Computed values

Calculations on SnNi2Pu2 [P4/mbm] with r2SCAN+rVV10 yield a ΔEf of -0.39 eV per atom.

Calculations on CaSO4 [I41/amd] with r2SCAN meta-GGA yield a ΔEf of -2.38 eV per atom. In the lab, CaSO4 (Cmcm) shows a formation enthalpy of -1432.7 kJ/mol (298 K).

Calculations on LiNbO3-type TaLiO3 with r2SCAN+rVV10 yield a ΔEf of -2.98 eV per atom. Experimentally, it has a formation enthalpy of -1419.2 kJ/mol (hexagonal, 298 K).

Calculations on GaZn26S27 [F-43m] with r2SCANh yield a ΔEf of -0.99 eV per atom.

With r2SCAN meta-GGA, we obtain for Li3PS4 [I-42m] a ΔEf of -1.07 eV per atom.

Calculations on TlSc3N [Pm-3m] with r2SCAN meta-GGA yield a ΔEf of -1.21 eV per atom.

With r2SCAN meta-GGA, we obtain for InCu2O4 [C2/m] a ΔEf of -0.89 eV per atom.

With HSE06 hybrid DFT, we obtain for Ti7HfPb8O24 [Pm-3m] a ΔEf of -2.35 eV per atom.

With HSE06 hybrid DFT, we obtain for Sn15Ca8GeO40 [Cm] a ΔEf of -1.98 eV per atom.

Calculations on triclinic NdBO3 with r2SCAN+rVV10 yield a ΔEf of -3.34 eV per atom.

With r2SCAN+rVV10, we obtain for In3AsSe6 [Pm] a ΔEf of -0.53 eV per atom.

With HSEsol, we obtain for AlMg2AgTe4 [I-42m] a ΔEf of -0.74 eV per atom.

Calculations on Ni2TmP2 [I4/mmm] with r2SCAN meta-GGA yield a ΔEf of -1.09 eV per atom.

Calculations on Sn8MnZn7Cu16Se24S8 [P1] with r2SCAN meta-GGA yield a ΔEf of -0.50 eV per atom.

Calculations on Sc4HfN5 [C2/m] with r2SCAN meta-GGA yield a ΔEf of -2.19 eV per atom.

With r2SCAN+rVV10, we obtain for Ge2Te2Se [Cmc21] a ΔEf of -0.05 eV per atom.

With r2SCAN+rVV10, we obtain for alpha-Ti [P63/mmc] a ΔEf of 0.02 eV per atom.

With HSE06+D3, we obtain for PtCuSbS2 [Cmc21] a ΔEf of -0.47 eV per atom.

Calculations on GaSc32Sb31 [Im-3m] (without spin polarization) with r2SCAN meta-GGA yield a ΔEf of -0.67 eV per atom.

With r2SCANh, we obtain for Ga24In7MnN32 [P-43m] a ΔEf of -0.47 eV per atom.

Calculations on W16Sr7SbO48 [P1] with HSE06 hybrid DFT yield a ΔEf of -2.26 eV per atom.

Calculations on CdTi2C MAX phase with r2SCAN meta-GGA yield a ΔEf of -0.63 eV per atom.

Calculations on Zn4OS3 [P-43m] with r2SCAN+rVV10 yield a ΔEf of -1.07 eV per atom.

Calculations on Ba5La3Te8 [R-3m] with r2SCAN meta-GGA yield a ΔEf of -1.98 eV per atom.

Calculations on Ag2AsSe3 [Imm2] with r2SCAN+rVV10 yield a ΔEf of -0.08 eV per atom.

With r2SCAN meta-GGA, we obtain for ordered Sn0.25Ge0.5Si0.25 [I-42d] a ΔEf of 0.04 eV per atom.

With r2SCAN meta-GGA, we obtain for Zn18NiW17N36 [P3m1] a ΔEf of -0.35 eV per atom.

Calculations on Bi3CeS6 [P21/m] with r2SCAN+rVV10 yield a ΔEf of -0.94 eV per atom.

With HSE06+D3, we obtain for SeF6 [R-3] a ΔEf of -1.70 eV per atom.

With r2SCAN meta-GGA, we obtain for Mo2Ti3Ge3 [P63/mcm] a ΔEf of -0.53 eV per atom.

With r2SCANh, we obtain for Cu2GeTeS2 [Cc] a ΔEf of -0.30 eV per atom.

Calculations on TaSe4 [P4/mcc] with r2SCAN meta-GGA yield a ΔEf of -0.55 eV per atom.